Ti₂CuAl (P4/mmm, No. 123) / PBEsol / stiffness matrix element C33 183.3 GPa / stiffness matrix element C44 107.3 GPa / Poisson's ratio (Voigt–Reuss–Hill average) 0.287 / polycrystalline longitudinal sound velocity 6.435 km/s / polycrystalline transverse sound velocity 3.515 km/s / Debye temperature derived from elastic moduli 476.2 K